Task: estimate the LDA result for Cr3Co [Pm-3n] (remark: doubtful).
Answer: VRH shear modulus G 135.6 GPa, Young's modulus (Voigt–Reuss–Hill average) 353.4 GPa, single-crystal elastic constant C11 543.4 GPa, single-crystal elastic constant C12 177.3 GPa, single-crystal elastic constant C44 110.8 GPa and Poisson's ratio from the Hill-averaged bulk and shear moduli 0.303